First-principles data

According to HSE06, a nitrogen substitutional on oxygen (NO) in Y6In2CO [Fm-3m] (1/4 substitution) has a density of states within about 0.4 eV of the Fermi level of 0.341 states/eV per atom.
According to r2SCAN, Ge4Si11C [Pm] has a lattice constant a of 6.576 Å, a lattice constant b of 3.799 Å and a lattice constant c of 12.58 Å.